First-principles data

Calculations on Tl2HfW3O12 (thallium hafnium tungsten oxide) in R-3m, rhombohedral with DFT (r2SCAN) yield a computed minimum direct band gap of 3.08 eV and a computed fundamental gap including spin–orbit effects of 2.89 eV.
With hybrid DFT (HSE06), we obtain for C14H15NO4 in P-1, triclinic a computed minimum direct band gap of 3.19 eV and a computed fundamental gap including spin–orbit effects of 3.06 eV.
With hybrid DFT (HSE06), we obtain for K2Ag2PaSe4 (potassium silver protactinium selenide) in C2/m, monoclinic a computed minimum direct band gap of 1.96 eV.
With hybrid DFT (HSE06), we obtain for Bi3ScCr2O12 (bismuth scandium chromium oxide) in C2/c, monoclinic a computed minimum direct band gap of 3.02 eV, a computed fundamental gap including spin–orbit effects of 2.88 eV and a computed direct gap Eg,dir with spin-orbit coupling included of 2.98 eV.
Calculations on Sr3Al4O9 (strontium aluminum oxide) in P-1, triclinic with GW (G0W0@r2SCAN) yield a computed minimum direct band gap of 6.88 eV, a QP renormalization factor Z_VBM of 0.79, a renormalisation factor Z at the conduction-band minimum of 0.87, a computed fundamental gap including spin–orbit effects of 6.74 eV and a computed direct gap Eg,dir with spin-orbit coupling included of 6.88 eV.
With hybrid DFT (HSE06), we obtain for AgBiMo4O14 (silver bismuth molybdenum oxide) in I4, tetragonal a computed minimum direct band gap of 4.03 eV, a computed fundamental gap including spin–orbit effects of 3.64 eV and a computed direct gap Eg,dir with spin-orbit coupling included of 3.64 eV.
With hybrid DFT (HSE06), we obtain for anatase TiO2 a computed minimum direct band gap of 3.99 eV and a computed fundamental gap including spin–orbit effects of 3.64 eV. In the lab, TiO2 (I41/amd) shows a smallest direct gap of 3.5 eV (anatase) and a band gap of 3.29 eV (anatase).
Calculations on CsRb2Ag3Sb2 (cesium rubidium silver antimonide) in R-3m, rhombohedral with hybrid DFT (HSE06) yield a computed minimum direct band gap of 1.85 eV, a computed fundamental gap including spin–orbit effects of 1.64 eV and a computed direct gap Eg,dir with spin-orbit coupling included of 1.75 eV.